Calculated properties

formula  space group  system  functional  remark  result
Ga4 S1 Te3  P-3m1  -  LDA  -  calculated occupied-unoccupied gap 0.000 eV
SrAuAs  P63/mmc  neutral Cu interstitial, 24-atom cell  MS-PBEl  -  calculated occupied-unoccupied gap 0.000 eV
Ge3 Si10 Sn3  Cm  Ga replacing Ge (Ga_{Ge}) (site 1 of 3), substitution level 1/6  HSE  -  calculated occupied-unoccupied gap 0.000 eV
Ga7 In1 Sb8  Pmm2  -  SCAN+rVV10  -  calculated occupied-unoccupied gap 0.000 eV
La2 Li1 O6 Ru1  C2/m  Co replacing Ru (Co_{Ru}), substitution level 1/4  GGA-PBEsol  not the ground state; doubtful: the moment doesn't fit the electron count, so bands are partly filled on this k-mesh  calculated occupied-unoccupied gap 0.000 eV
Cd3 S4 Te1 Zn2  C2  Ag replacing Cd (Ag_{Cd}) (site 1 of 3), substitution level 1/9  HSE  -  calculated occupied-unoccupied gap 0.000 eV
As2 Cs3 Li3  R-3m  Pb replacing Li (Pb_{Li}), substitution level 1/12  HSE  -  calculated occupied-unoccupied gap 0.858 eV; net spin magnetisation per cell 1 Bohr magnetons; max. atomic spin moment ms 0.193 Bohr magnetons
Hg3 S2 Se1  Cm  -  LDA  -  calculated occupied-unoccupied gap 0.000 eV
Mg1 Pb3 S4  C2/m  neutral native Mg interstitial (Mg_{i}), calculated in a cell of 48 atoms  HSE  -  calculated occupied-unoccupied gap 0.000 eV
Pb5 S2 Sn1 Te4  Pm  Sb replacing Pb (Sb_{Pb}) (site 3 of 5), substitution level 1/10  GGA-PBEsol  -  calculated occupied-unoccupied gap 0.000 eV
F13 S1 Sr4 Zn3  P1  far configuration  HSE  -  calculated occupied-unoccupied gap 4.328 eV
As6 In7 Sb1  P1  neutral In vacancy defect (v_{In}) (site 1 of 7), calculated in a cell of 28 atoms  mBEEF  -  calculated occupied-unoccupied gap 0.000 eV